Task: estimate the HSE06 on r²SCAN geometries result for an O atom (neighbours Ga at 1.82 Å (which has 4 O), Zn at 1.95 Å (4 O), Zn at 1.97 Å (4 O); 5.86 Å from the defect) at an O vacancy (charge +1; the missing O was bonded to 2 Ga and 1 Zn; nearest metals Ga at 1.1 Å, Zn at 2.1 Å, Ga at 2.8 Å, Ga at 3.0 Å and Ga at 3.2 Å) in amorphous InGaZnO4 (remark: a learned potential made the glass; this form is never the stable one in HSE06).
Answer: net s spin on the atom (in its PAW sphere) 0.006 electrons and net p spin on the atom (in its PAW sphere) 0.038 electrons